{"formula": "PbSi5C6", "sg": "P3m1, no. 156", "case": "-2.4% isotropic strain within the (0001) plane", "xc": "PBE", "E(ε) − E(0) [meV per atom]": 20.77, "average in-plane normal stress (+ tensile, − compressive) [GPa]": -12.31}
{"formula": "Zn8S7Se", "sg": "P3m1", "case": "+2% uniaxial strain along [0001]", "xc": "PET-OMAD-S (machine-learned potential)", "E(ε) − E(0) [meV per atom]": 2.810, "tension-positive uniaxial stress [GPa]": 2.312}
{"formula": "NbW2Mo3 intermetallic", "sg": "C2/m, no. 12", "case": "+0.8% isotropic strain within the (001) plane", "xc": "PET-MAD-S 1.6 (machine-learned potential)", "E(ε) − E(0) [meV per atom]": 2.191, "average in-plane normal stress (+ tensile, − compressive) [GPa]": 2.703}
{"formula": "BeZnSe2", "sg": "P3m1", "case": "+4.5% shear strain between [1-100] and [0001]", "xc": "PET-OMat-S (machine-learned potential)", "E(ε) − E(0) [meV per atom]": 4.246, "τ [GPa]": 1.472}
{"formula": "2H-carborundum", "case": "+0.5% isotropic strain within the (0001) plane", "xc": "GFN1-xTB (tight binding)", "E(ε) − E(0) [meV per atom]": 0.859, "average in-plane normal stress (+ tensile, − compressive) [GPa]": 2.406}
{"formula": "BaHgPb intermetallic", "sg": "C2/m, no. 12", "case": "+4.5% isotropic strain within the (001) plane", "xc": "SevenNet-0 (machine-learned potential)", "E(ε) − E(0) [meV per atom]": 14.37, "average in-plane normal stress (+ tensile, − compressive) [GPa]": 1.394}
{"formula": "Ga2AlSb3 (gallium aluminum antimonide)", "sg": "P3m1, no. 156", "case": "+0.8% isotropic strain within the (0001) plane", "xc": "PET-OMAD-S (machine-learned potential)", "E(ε) − E(0) [meV per atom]": 1.203, "average in-plane normal stress (+ tensile, − compressive) [GPa]": 0.838}
{"formula": "monoclinic zirconium(IV) oxide", "case": "-3% isotropic strain within the (001) plane", "xc": "PBEsol", "E(ε) − E(0) [meV per atom]": 26.56, "average in-plane normal stress (+ tensile, − compressive) [GPa]": -11.97}
{"formula": "Ag4ClI3", "sg": "P3m1, no. 156", "case": "+4.5% [1-100]/[0001] shear strain", "xc": "PET-MAD-S 1.6+D3(BJ) (machine-learned potential)", "E(ε) − E(0) [meV per atom]": -0.160, "τ [GPa]": 0.057}
{"formula": "Fe3PtNi4 intermetallic", "sg": "P4/mmm, no. 123", "case": "+1% strain along the [001] axis, no transverse cell relaxation", "xc": "EAM (force field)", "E(ε) − E(0) [meV per atom]": 0.727, "tension-positive uniaxial stress [GPa]": 2.048}
{"formula": "Zr6CoAl2 intermetallic", "sg": "P-62m, no. 189", "case": "ε_[11-20] = +3%, uniaxial", "xc": "EAM (force field)", "remark": "doubtful: it relaxed to a cell whose proportions differ from the given one's by over 8%", "E(ε) − E(0) [meV per atom]": 3.795, "tension-positive uniaxial stress [GPa]": 1.869}
{"formula": "YLuO3 (yttrium lutetium oxide)", "sg": "P-3m1, no. 164", "case": "+0.5% isotropic strain within the (0001) plane", "xc": "PET-MAD-S 1.6 (machine-learned potential)", "E(ε) − E(0) [meV per atom]": 0.657, "average in-plane normal stress (+ tensile, − compressive) [GPa]": 1.583}